DFT results

## intermetallic La$_{2}$Ru$_{5}$Ga$_{9}$ (I4/mmm, no. 139)
r2SCAN results
mean ε2 over 800–2500 nm (interband only, no Drude term): 22

## Pt2SnSb3 (Pm)
r2SCAN results
mean ε2 over 800–2500 nm (interband only, no Drude term): 19

## Y$_{6}$GaAs$_{2}$Se$_{3}$ (C2/m, no. 12)
r2SCAN results
mean ε2 over 800–2500 nm (interband only, no Drude term): 12

## Sr$_{2}$LaIn$_{2}$Sb$_{4}$ (strontium lanthanum indium antimonide) (C2/m, no. 12)
r2SCAN+rVV10 results
mean ε2 over 800–2500 nm (interband only, no Drude term): 12

## PdGe$_{2}$ (palladium germanide) (Pnnm, no. 58)
r2SCAN results
mean ε2 over 800–2500 nm (interband only, no Drude term): 25

## RhPd3Sn2 (Pmc21)
r2SCAN results
mean ε2 over 800–2500 nm (interband only, no Drude term): 47

## Nb$_{4}$GaSb$_{2}$ (niobium gallium antimonide) (I4/mcm, no. 140)
r2SCAN results
mean ε2 over 800–2500 nm (interband only, no Drude term): 32

## Zr$_{3}$N$_{2}$ (zirconium nitride) (P$\bar{3}$m1, no. 164)
r2SCAN results
mean ε2 over 800–2500 nm (interband only, no Drude term): 36

## intermetallic Cu$_{4}$Au$_{5}$In (P4/mmm, no. 123)
r2SCAN results
mean ε2 over 800–2500 nm (interband only, no Drude term): 31

## intermetallic TaNbMo$_{2}$ (P4/mmm, no. 123)
r2SCAN results
mean ε2 over 800–2500 nm (interband only, no Drude term): 30

## La$_{3}$CO$_{2}$ (P$\bar{3}$m1, no. 164)
r2SCAN results
mean ε2 over 800–2500 nm (interband only, no Drude term): 8.2

## TiV5W4 (P4/mmm)
r2SCAN results
mean ε2 over 800–2500 nm (interband only, no Drude term): 48

## intermetallic Pd$_{8}$GaBi$_{2}$ (C2/m, no. 12)
r2SCAN results
mean ε2 over 800–2500 nm (interband only, no Drude term): 46

## Ca$_{2}$Rh$_{2}$GeSi (P4mm, no. 99)
r2SCAN results
mean ε2 over 800–2500 nm (interband only, no Drude term): 19

## intermetallic Zr$_{2}$IrGa$_{3}$ (Cm, no. 8)
r2SCAN results
mean ε2 over 800–2500 nm (interband only, no Drude term): 39

## ScWRu2 (P4/mmm)
r2SCAN results
mean ε2 over 800–2500 nm (interband only, no Drude term): 30

## CoSnS (cobalt tin sulfide) (Pmn2$_{1}$, no. 31)
r2SCAN results
mean ε2 over 800–2500 nm (interband only, no Drude term): 14

## intermetallic MgZr$_{3}$Zn$_{4}$ (I4/mmm, no. 139)
r2SCAN results
mean ε2 over 800–2500 nm (interband only, no Drude term): 32

## Sr$_{2}$Cu$_{3}$AlGe$_{4}$ (strontium copper aluminum germanide) (P$\bar{4}$m2, no. 115)
r2SCAN results
mean ε2 over 800–2500 nm (interband only, no Drude term): 18

## WMnPd6 (P4/mmm)
r2SCAN results
mean ε2 over 800–2500 nm (interband only, no Drude term): 47

## Ba2AgGa3Al4 (P-4m2)
r2SCAN results
mean ε2 over 800–2500 nm (interband only, no Drude term): 29

## YHfIn6 (P4/mmm)
r2SCAN results
mean ε2 over 800–2500 nm (interband only, no Drude term): 43

## Hf5TaRu6 (Immm)
r2SCAN results
mean ε2 over 800–2500 nm (interband only, no Drude term): 28

## intermetallic PrPt (Pnma, no. 62)
r2SCAN results
mean ε2 over 800–2500 nm (interband only, no Drude term): 31

## MgFe$_{2}$B$_{4}$ (magnesium iron boride) (Immm, no. 71)
r2SCAN results
mean ε2 over 800–2500 nm (interband only, no Drude term): 34

## intermetallic TaCu$_{5}$Au$_{4}$ (P4/mmm, no. 123)
r2SCAN results
mean ε2 over 800–2500 nm (interband only, no Drude term): 48

## SnBiAs$_{2}$ (tin bismuth arsenide) (R3m, no. 160)
r2SCAN+rVV10 results
mean ε2 over 800–2500 nm (interband only, no Drude term): 27

## LaCoNiAs$_{2}$ (lanthanum cobalt nickel arsenide) (P4/nmm, no. 129)
r2SCAN results
mean ε2 over 800–2500 nm (interband only, no Drude term): 28

## intermetallic TaNb$_{2}$Rh$_{3}$ (P4/mmm, no. 123)
r2SCAN results
mean ε2 over 800–2500 nm (interband only, no Drude term): 25

## ScCo$_{2}$P$_{2}$ (scandium cobalt phosphide) (P4/nmm, no. 129)
r2SCAN results
mean ε2 over 800–2500 nm (interband only, no Drude term): 21

## La3AuGa3Ge2 (P-62m)
r2SCAN results
mean ε2 over 800–2500 nm (interband only, no Drude term): 36

## intermetallic Ca$_{2}$PtSn$_{3}$ (Fmmm, no. 69)
r2SCAN results
mean ε2 over 800–2500 nm (interband only, no Drude term): 20